formula & symmetry & case & method & remark & result \\
\hline
PrB4 & P4/mbm & - & rMS-RPBEl & - & density of states within about 0.4 eV of the Fermi energy 0.673 states/eV per atom; spin polarisation in the vicinity of the Fermi level 76.61 %; highest spin magnetic moment among all atomic sites 1.828 μB \\
tetragonal InCuPt$_2$ & I4/mmm & - & HSE06 & - & density of states within about 0.4 eV of the Fermi energy 0.232 states/eV per atom \\
Pd4Se2Te3S3 & P1 & - & MS-PBEl & - & density of states within about 0.4 eV of the Fermi energy 0.551 states/eV per atom \\
trigonal Ta$_7$ZrC$_4$ & P3m1 & - & r2SCAN+SOC & - & density of states within about 0.4 eV of the Fermi energy 0.357 states/eV per atom; mixing energy relative to Ta$_2$C and Zr$_2$C in the P$\bar{3}$m1 structure 20.43 meV atom⁻¹ \\
Y2RuAgC & P4/mmm & B substituting for C, 1 in 6 & HSE06 & - & density of states within about 0.4 eV of the Fermi energy 0.404 states/eV per atom \\
Ca2IrSn8 & P4/mmm & Sr substituting for Ca, 1 in 8 & r²SCAN & - & density of states within about 0.4 eV of the Fermi energy 0.364 states/eV per atom \\
hexagonal Nb$_3$Te$_4$ & P6$_3$/m & point defect Sc$_{Nb}$, 5.56% Sc doping & HSE06 & - & density of states within about 0.4 eV of the Fermi energy 0.252 states/eV per atom \\
orthorhombic Fe$_4$Sc$_3$Ge$_2$Si$_2$ & Immm & - & r²SCAN & not the ground state & density of states within about 0.4 eV of the Fermi energy 0.595 states/eV per atom; spin polarisation in the vicinity of the Fermi level -29.21 %; highest spin magnetic moment among all atomic sites 2.455 μB \\